{"formula": "Wulff shape of anatase (I41/amd) TiO2", "case": "with water at a chemical potential of -1.0 eV from a free molecule's energy at 0 K, built from the faces (001), (100), (101), (110), (112)", "xc": "r2SCAN+rVV10", "remark": "not checked against measurements", "area share of the (101) faces [%]": 29, "area share of the (001) faces [%]": 7, "area share of the (112) faces [%]": 61, "area share of the (100) faces [%]": 3, "area share of the (110) faces [%]": 0.0}
{"formula": "rearranged model of NH2- and NH-bearing amorphous Si3N4 with HCl adsorbed at an areal density of 3.4 nm⁻²", "case": "1.16 nm² supercell", "xc": "rev-vdW-DF2//r2SCAN+rVV10", "remark": "a rebuilt layer, which a real surface needn't reach; one patch of a glass that a learned potential made", "shift of the vacuum level from the unmodified surface (against the potential deep in the slab) [eV]": 0.66}
{"formula": "amorphous phase of In-Ga-Zn-O with 1:3:2 cation stoichiometry", "case": "nearest metal to an H on metal at interstitial H (charge -1)", "xc": "r2SCAN ΔSCF", "remark": "not checked against measurements; a learned potential made the glass; some sites aren't minima in HSE06; some sites include a lasting rearrangement of the glass; most sites probably have a lower form", "scatter (1σ) of the core-level Zn 2p binding-energy shift (over 10 sites where that is Zn) [eV]": 0.25}
{"formula": "reaction Rh(MeCp)* → Rh(cyclo[C(CH2)CHCHCHCH])* + H* on Rh(211)", "xc": "RPBE//rev-vdW-DF2", "remark": "this method puts whole depositions too far uphill", "reaction energy (each species adsorbed separately) [eV]": -0.11}
{"formula": "amorphous Ga2O3", "case": "O atom (bonded to 3 Ga; 3.04 Å from the defect) at interstitial H (charge -1; as a hydroxyl; nearest metals Ga at 2.4 Å, Ga at 2.7 Å, Ga at 2.8 Å, Ga at 2.9 Å and Ga at 3.1 Å)", "xc": "LAK on r2SCAN geometries", "remark": "such values missed their lab check; a learned potential made the glass; metals trap two of the electrons, and in HSE06 such forms are almost never as stable as charge +1", "quadrupole coupling C_Q of ¹⁷O [MHz]": 4.72}
{"formula": "stack of monoclinic ZrO2(010) between TiN(001) electrodes with 5.5 more O per nm²", "case": "interface #2", "xc": "r2SCAN", "remark": "one small model of the interface", "areal density of Ti-O bonds from electrode to oxide [per nm²]": 14.8, "mean length of Ti-O bonds from electrode to oxide [Å]": 1.94}
{"formula": "O diffusion into the Si-terminated (112) surface of tetragonal WSi2", "case": "weakest-bound atom of a 9.7 atoms/nm² O adlayer (8 per supercell), from its preferred adsorption site to its preferred subsurface site in the top 2.15 Å, others still adsorbed", "xc": "RPBE + harmonic transition-state theory on rescaled rev-vdW-DF2 geometries and vibrations", "remark": "not checked against measurements; the layer reconstructs the surface, and other reconstructions may be lower", "log10 of the rate constant in s⁻¹ (200 °C)": -8.4, "log10 of the rate constant in s⁻¹ (300 °C)": -4.7, "log10 of the rate constant in s⁻¹ (400 °C)": -2.0}
{"formula": "alpha-titanium", "sg": "No. 194", "case": "titanium vacancy diffusion, path: a nearest-neighbour hop in the basal plane", "xc": "PBEsol", "migration barrier [eV]": 0.52}